Calculated properties

Task: estimate the LAK on r2SCAN geometries result for an O atom (bonded to 1 In and 3 Zn at 1.96 to 2.18 Å) in amorphous indium gallium zinc oxide with an atomic ratio of In:Ga:Zn = 5:1:6 (defect-free quenched configuration #4) (remark: such values missed their lab check; a learned potential made the glass).
Answer: ¹⁷O QCC (C_Q) -1.45 MHz

Task: estimate the HSE06 on r2SCAN geometries result for an O atom (bonded to 2 Ga and 1 Zn; 3.63 Å from the defect) at an O vacancy (charge 0; the missing O was bonded to 1 In and 2 Ga; nearest metals Ga at 1.5 Å, Ga at 1.6 Å, In at 2.7 Å, Zn at 3.3 Å and In at 3.5 Å) in amorphous indium gallium zinc oxide with an atomic ratio of In:Ga:Zn = 1:3:2 (remark: such values missed their lab check; a learned potential made the glass).
Answer: ¹⁷O QCC (C_Q) 5.48 MHz

Q: What does HSE06 on r2SCAN geometries give for an O atom (bonded to 1 In, 1 Ga and 1 Zn; 3.21 Å from the defect) at an O vacancy holding two H (charge +2; as one H on metal and a hydroxyl; the missing O was bonded to 2 In and 2 Zn; nearest metals In at 1.9 Å, In at 2.1 Å, Zn at 2.4 Å, Zn at 3.1 Å and Ga at 3.6 Å) in amorphous InGaZnO4 of low density (5.53 g/cm³) (remark: such values missed their lab check; a learned potential made the glass; the sign means little, as η is near 1)?
A: The ¹⁷O QCC (C_Q) is -3.87 MHz.

Q: What does r2SCAN with semicore states give for an O atom (bonded to 3 In at 2.07 to 2.15 Å) in amorphous In-Ga oxide (In:Ga = 3:1) (defect-free, quenched sample 4) (remark: such values missed their lab check; a learned potential made the glass)?
A: The ¹⁷O QCC (C_Q) is 4.98 MHz.

Task: estimate the HSE06 on r2SCAN geometries result for an O atom (bonded to 3 In and 1 Ga; 3.88 Å from the defect) at an O vacancy holding two H (charge 0; as two H on metals; the missing O was bonded to 4 In; nearest metals In at 2.1 Å, In at 2.2 Å, In at 2.3 Å, In at 2.3 Å and In at 3.4 Å) in amorphous indium gallium zinc oxide with an atomic ratio of In:Ga:Zn = 10:1:1 (remark: such values missed their lab check; a learned potential made the glass).
Answer: ¹⁷O QCC (C_Q) -2.89 MHz

Task: estimate the LAK on r2SCAN geometries result for an O atom (bonded to 2 In and 1 Zn; 3.43 Å from the defect) at interstitial H (charge -1; as a hydroxyl; nearest metals In at 2.6 Å, In at 2.8 Å, Zn at 2.8 Å, In at 2.9 Å and Zn at 3.0 Å) in amorphous indium gallium zinc oxide with an atomic ratio of In:Ga:Zn = 4:2:3 (remark: such values missed their lab check; a learned potential made the glass; it may ionize in a larger cell; metals trap two of the electrons, and in HSE06 such forms are almost never as stable as charge +1).
Answer: ¹⁷O QCC (C_Q) 4.50 MHz

Task: estimate the LAK on r2SCAN geometries result for an O atom (bonded to 2 Ga and 1 Zn; 3.03 Å from the defect) at an O vacancy holding two H (charge +2; as one H on metal and a hydroxyl; the missing O was bonded to 3 Ga; nearest metals Ga at 1.6 Å, Ga at 2.0 Å, Ga at 2.3 Å, Zn at 3.1 Å and Ga at 3.2 Å) in amorphous oxide of Ga and Zn in the atomic ratio 2:1 (remark: such values missed their lab check; a learned potential made the glass; the sign means little, as η is near 1).
Answer: ¹⁷O QCC (C_Q) -4.33 MHz

Task: estimate the HSE06 on r2SCAN geometries result for an O atom (bonded to 1 In, 1 Ga and 2 Zn; 3.98 Å from the defect) at interstitial H (charge -1; as H on metal; nearest metals In at 1.8 Å, In at 2.0 Å, In at 3.0 Å, Ga at 3.0 Å and Zn at 3.2 Å) in amorphous indium gallium zinc oxide with an atomic ratio of In:Ga:Zn = 2:1:2 (remark: such values missed their lab check; a learned potential made the glass; usually not the lowest form at this charge).
Answer: ¹⁷O QCC (C_Q) 3.56 MHz

Task: estimate the LAK on r2SCAN geometries result for an O atom (bonded to 3 In and 1 Zn; 2.54 Å from the defect) at interstitial H (charge -1; as H on metal; nearest metals Ga at 1.8 Å, In at 1.8 Å, Zn at 2.9 Å, In at 3.0 Å and In at 3.3 Å) in amorphous indium gallium zinc oxide with an atomic ratio of In:Ga:Zn = 3:1:2 (remark: such values missed their lab check; a learned potential made the glass; usually not the lowest form at this charge).
Answer: ¹⁷O QCC (C_Q) 1.96 MHz

Task: estimate the HSE06 on r2SCAN geometries result for an O atom (bonded to 2 In and 1 Zn; 2.66 Å from the defect) at interstitial H (charge -1; as a hydroxyl; nearest metals In at 2.6 Å, In at 2.6 Å, Zn at 2.7 Å, In at 2.7 Å and Zn at 2.7 Å) in amorphous oxide of In and Zn in the atomic ratio 1:1 (remark: such values missed their lab check; a learned potential made the glass; the structure isn't a minimum in HSE06; it may ionize in a larger cell; metals trap two of the electrons, and in HSE06 such forms are almost never as stable as charge +1; includes a lasting rearrangement of the glass; the sign means little, as η is near 1).
Answer: ¹⁷O QCC (C_Q) 4.92 MHz

Task: estimate the HSE06 on r2SCAN geometries result for an O atom (bonded to 3 Ga; 3.01 Å from the defect) at interstitial H (charge -1; as H on metal; nearest metals In at 1.8 Å, In at 2.6 Å, In at 3.2 Å, In at 3.4 Å and Ga at 3.4 Å) in amorphous indium gallium zinc oxide with an atomic ratio of In:Ga:Zn = 1:2:1 (remark: such values missed their lab check; a learned potential made the glass; usually not the lowest form at this charge).
Answer: ¹⁷O QCC (C_Q) 6.20 MHz

Q: What does r2SCAN give for an O atom (bonded to 3 Ga; 2.53 Å from the defect) at an O vacancy (charge 0; the missing O was bonded to 3 Ga; nearest metals Ga at 1.5 Å, Ga at 1.6 Å, Ga at 2.3 Å, In at 3.1 Å and Ga at 3.4 Å) in amorphous oxide of In and Ga in the atomic ratio 1:5 (remark: such values missed their lab check; a learned potential made the glass)?
A: The ¹⁷O QCC (C_Q) is 6.18 MHz and the EFG asymmetry parameter η is 0.51.

Q: What does LAK on r2SCAN geometries give for an O atom (bonded to 1 In, 2 Ga and 1 Zn; 2.56 Å from the defect) at an O vacancy holding two H (charge 0; as two H on metals; the missing O was bonded to 2 Ga and 1 Zn; nearest metals Ga at 1.9 Å, Zn at 1.9 Å, Ga at 2.2 Å, Ga at 2.8 Å and In at 3.6 Å) in amorphous indium gallium zinc oxide with an atomic ratio of In:Ga:Zn = 2:1:1 (remark: such values missed their lab check; a learned potential made the glass; includes a lasting rearrangement of the glass; the sign means little, as η is near 1)?
A: The ¹⁷O QCC (C_Q) is 2.65 MHz.

Task: estimate the LAK on r2SCAN geometries result for an O atom (bonded to 2 In and 1 Ga; 3.59 Å from the defect) at interstitial H (charge -1; as H on metal; nearest metals In at 1.9 Å, Ga at 2.4 Å, In at 2.6 Å, Ga at 2.9 Å and In at 3.0 Å) in amorphous oxide of In and Ga in the atomic ratio 2:1 (remark: such values missed their lab check; a learned potential made the glass; usually not the lowest form at this charge).
Answer: ¹⁷O QCC (C_Q) 5.46 MHz

Q: What does LAK on r2SCAN geometries give for an O atom (bonded to 3 Ga; 3.39 Å from the defect) (the higher in coupling of 2 such) at an O vacancy (charge 0; the missing O was bonded to 3 Ga; nearest metals Ga at 1.7 Å, Ga at 1.9 Å, Ga at 3.1 Å, Ga at 3.2 Å and Ga at 3.7 Å) in amorphous Ga2O3 (remark: such values missed their lab check; a learned potential made the glass; includes a lasting rearrangement of the glass)?
A: The ¹⁷O QCC (C_Q) is 5.74 MHz.

Q: What does r2SCAN give for an O atom (bonded to 2 In and 1 Zn; 2.96 Å from the defect) at an O vacancy (charge 0; the missing O was bonded to 3 In and 1 Zn; nearest metals In at 1.7 Å, In at 2.1 Å, Zn at 2.3 Å, In at 2.4 Å and Zn at 3.3 Å) in amorphous indium gallium zinc oxide with an atomic ratio of In:Ga:Zn = 4:1:1 (remark: such values missed their lab check; a learned potential made the glass; it may ionize in a larger cell)?
A: The ¹⁷O QCC (C_Q) is 4.36 MHz and the EFG asymmetry parameter η is 0.27.